Compound & Space group & Method & Optical absorption per unit volume of a small spherical particle in water between 400 and 700 nm [μm²/μm³] & Optical absorption per unit volume of a small spherical particle in water between 700 and 1350 nm [μm²/μm³] \\
\hline
Pt$_{2}$Sn$_{5}$ & R$\bar{3}$m & DFT-r2SCAN & 11 & 3.7 \\